According to r²SCAN, Sc₄TaIr₅ in #123 has a wavelength of the reflectance dip of 410 nm and a reflectivity at the dip wavelength of 35 %.
According to r²SCAN+rVV10, IrBi₂ in #14 has a wavelength of the reflectance dip of 660 nm and a reflectivity at the dip wavelength of 51 %.
At the r²SCAN level, ScHfRhPt in #216 shows a wavelength of the reflectance dip of 500 nm and a reflectivity at the dip wavelength of 21 %.
At the r²SCAN level, Au3Al in Pmmn shows a wavelength of the reflectance dip of 540 nm and a reflectivity at the dip wavelength of 50 %.
At the r²SCAN level, NbMo₁₄Al in #65 shows a wavelength of the reflectance dip of 480 nm and a reflectivity at the dip wavelength of 56 %.
According to r²SCAN+rVV10, Co₂SbTe₂ in #194 has a wavelength of the reflectance dip of 540 nm and a reflectivity at the dip wavelength of 44 %.
At the r²SCAN level, Sc₃AgAl₃Si₂ in #189 shows a wavelength of the reflectance dip of 390 nm and a reflectivity at the dip wavelength of 47 %.
According to r²SCAN, MgWFe4 in F-43m has a wavelength of the reflectance dip of 650 nm and a reflectivity at the dip wavelength of 54 %.
At the r²SCAN level, Sc6Ru5Sn in Immm shows a wavelength of the reflectance dip of 450 nm and a reflectivity at the dip wavelength of 41 %.
At the r²SCAN level, HfRuAl in #189 shows a wavelength of the reflectance dip of 700 nm and a reflectivity at the dip wavelength of 44 %.
At the r²SCAN level, ScNiRhSi₃ in #139 shows a wavelength of the reflectance dip of 410 nm and a reflectivity at the dip wavelength of 44 %.
At the r²SCAN level, Sc₂SnAs in #63 shows a wavelength of the reflectance dip of 470 nm and a reflectivity at the dip wavelength of 41 %.
At the r²SCAN level, ScRhAu2 in I-4m2 shows a wavelength of the reflectance dip of 520 nm and a reflectivity at the dip wavelength of 47 %.
At the r²SCAN level, La₄Si₂Sb in #122 shows a wavelength of the reflectance dip of 580 nm and a reflectivity at the dip wavelength of 40 %.
According to r²SCAN+rVV10, Ca₄Sb₂N in #139 has a wavelength of the reflectance dip of 720 nm and a reflectivity at the dip wavelength of 3 %.
At the r²SCAN level, La₂Pt₃ in #64 shows a wavelength of the reflectance dip of 630 nm and a reflectivity at the dip wavelength of 45 %.